Simulation summary

N dangling bond (backed by two Si) near the interface of Si3N4 on GaN(1-100), 3.4 Å into the amorphous Si3N4 from interface 2, total charge 0, reaction: N• + H2 → N-H + H / LC-ωPBE (remark: one path at one site in one model; the released atom ends up bonded, not free; more than one step, with one saddle converged; not checked against measurements) / energy at the top of the minimum-energy path relative to the unreacted neutral dangling bond and isolated H2 0.70 eV